TaW2Mo4 (space group Cm), (010) surface, 6.3 Å film; HSE12s (remark: doubtful: it includes the strain energy of another functional's geometry); surface formation energy: 3.96 J/m2
Sn3Ge7Si2 (space group Cm), As_Ge (site 3 of 7), 1 in 21; r2SCAN; density of states within about 0.4 eV of the Fermi energy: 0.152 states/eV per atom
Ru2NiCuAl4 (space group Cm), Pt_Ni, 1 in 4; r2SCAN; lattice parameter along the a axis: 5.716 Å; b-axis length: 5.716 Å; c: 6.964 Å; mean distance between the dopant and its 8 nearest neighbours: 2.592 Å; volumetric strain based on volume per atom: 1.146 %
BaCrO4 (space group Pnma), (100) surface, 13.5 Å film; rMS-RPBEl; IP: 5.49 eV